First-principles data

Task: estimate the HSE06 with spin–orbit coupling result for electrons as charge carriers in GaCaSrGeN (space group P2$_1$/m).
Answer: thermopower at 900 K for a doping level of 1e+18 cm⁻³ 147 μV/K, thermopower at 900 K for a doping level of 1e+19 cm⁻³ -125 μV/K, thermopower at 900 K for a doping level of 1e+20 cm⁻³ -282 μV/K and thermopower at 900 K for a doping level of 1e+21 cm⁻³ -110 μV/K

Q: What does HSE06 with spin–orbit coupling give for electrons as charge carriers in UCaSr$_2$O$_6$ (space group P2$_1$/c) (remark: The electrons are so heavy that they may hop rather than move in bands, which the calculation assumes)?
A: The thermopower at 900 K for a doping level of 1e+18 cm⁻³ is -812 μV/K, the thermopower at 900 K for a doping level of 1e+19 cm⁻³ is -614 μV/K, the thermopower at 900 K for a doping level of 1e+20 cm⁻³ is -416 μV/K and the thermopower at 900 K for a doping level of 1e+21 cm⁻³ is -211 μV/K.

Task: estimate the HSE06 with spin–orbit coupling result for free holes in Au$_2$O$_7$Se$_2$ (space group Pba2) (remark: The holes are so heavy that they may hop rather than move in bands, which the calculation assumes).
Answer: thermopower at 900 K for a doping level of 1e+18 cm⁻³ 837 μV/K, thermopower at 900 K for a doping level of 1e+19 cm⁻³ 638 μV/K, thermopower at 900 K for a doping level of 1e+20 cm⁻³ 440 μV/K and thermopower at 900 K for a doping level of 1e+21 cm⁻³ 239 μV/K

Task: estimate the r²SCAN with spin–orbit coupling result for holes in BaPd(SeO3)2 (space group C2/c).
Answer: thermopower at 900 K for a doping level of 1e+18 cm⁻³ 728 μV/K, thermopower at 900 K for a doping level of 1e+19 cm⁻³ 530 μV/K, thermopower at 900 K for a doping level of 1e+20 cm⁻³ 333 μV/K and thermopower at 900 K for a doping level of 1e+21 cm⁻³ 143 μV/K